C15 ZrV$_{2}$, neutral vanadium-site vacancy, 24-atom host supercell
functional: r2SCAN
remark: doubtful
near-Fermi-level density of states (DOS, window half-width ≈ 0.4 eV): 1.690 states/eV per atom